| compound | symmetry | system | method | remark | result |
|---|---|---|---|---|---|
| Rb2SrZn2Se2S2 | Cm | - | revTPSS | doubtful: it includes the strain energy of another functional's geometry | alloy formation enthalpy from the C2/m parent compounds Rb2SrZn2S4 and Rb2SrZn2Se4 4.034 meV per atom |
| monoclinic ZrLaBa2O6 | C2/m, no. 12 | neutral Ba vacancy, 30-atom supercell | r2SCAN+SOC | doubtful: the cells may differ in a second way, such as a distortion that only some of them made, so their differences needn't come from the stated change | DOS within ~0.4 eV of EF 0.858 states/eV per atom |
| monoclinic BeRbCl3 | C2/m, no. 12 | Ba atom occupying a Rb lattice site, on 1 of 6 sublattice sites | SevenNet-0+D3(BJ) (machine-learned potential) | - | energy of substitution -2.17 eV |
| tetragonal Pt4La4Sr | I4/m, no. 87 | (1 0 0)-oriented surface, 19.1 Å thin film | HSE06 | - | DOS within ~0.2 eV of EF 0.528 states/eV per atom |
| orthorhombic RhAg2Ir4 | Cmcm, no. 63 | - | rev-vdW-DF2 | - | theoretical VBM–CBM gap 0.00 eV |
| orthorhombic Pt3Ge2 | Cmcm, no. 63 | As atom occupying a Ge lattice site (7-fold site), on 1 of 12 sublattice sites | r2SCAN | - | DOS within ~0.4 eV of EF 0.373 states/eV per atom |
| AlZn2Cu5 | - | slab cut parallel to the (100) plane, ~7 Å thick ({110} of the parent tetragonal lattice), outermost Al replaced by In | HSE06 | - | theoretical VBM–CBM gap 0.00 eV |
| CdZn4SeTe4 | R3m | (11-20) surface, 8.6 Å film | TM | - | electron affinity 3.56 eV |
| rhombohedral Zn2CdMg2Se5 | R3m, no. 160 | (11-20)-oriented surface, 8.2 Å thin film | r2SCAN | - | IP 6.10 eV |
| rhombohedral Pb2Y12As7Sb7 | R-3, no. 148 | dopants far apart | rev-vdW-DF2 | - | DOS within ~0.4 eV of EF 0.317 states/eV per atom |
| monoclinic ZnCu3 | C2/m, no. 12 | neutral antisite Cu on the Zn sublattice, 32-atom supercell | r2SCAN+D3(BJ)-ATM | - | DOS within ~0.4 eV of EF 0.259 states/eV per atom |
| TiCo6Al5 | Cmmm | neutral Al-on-Co antisite (next to 7 Al and 1 Ti), 36-atom cell | vdW-DF2 | - | DOS within ~0.4 eV of EF 0.532 states/eV per atom; electron spin polarization in an energy window around EF 17.88 %; net spin magnetization integrated over the cell 3.674 μB; maximum local spin moment 0.360 μB |